First-principles data

the YWN<sub>2</sub> (001) surface (#62) (10.4 Å film) was studied in DFT-HSE06 (remark: doubtful), where its work function equals 4.1 eV.
Within DFT-PBEsol, the rock-salt yttrium antimonide (001) surface (15.3 Å film) (remark: doubtful) is found to have a work function of 4.2 eV.